First-principles data

According to HISS, an O vacancy with added F near the interface of amorphous La2O3 on amorphous SiO2 (1.8 Å into the amorphous La2O3 from interface 1) (remark: one site in one model; a metastable level in HSE06; includes a wider rearrangement of the stack; involves a charge at which the stack's own anions bond to each other; an unsure charge correction; the same calculation in HSE06 missed its lab check) has a transition level above valence band of amorphous La2O3 (+3/+2) of 2.51 eV.
According to HISS, O-vacancy defect near the interface of an amorphous La2O3 film on amorphous HfO2 (at a depth of 0.4 Å in amorphous La2O3 from interface 2, with 1 Hf and 3 La nearest neighbors) (remark: one site in one model; the defect moves or rebonds away from this site; a lower structure may be missing; the same calculation in HSE06 missed its lab check) has a transition level above valence band of amorphous La2O3 (+2/+1) of 3.79 eV.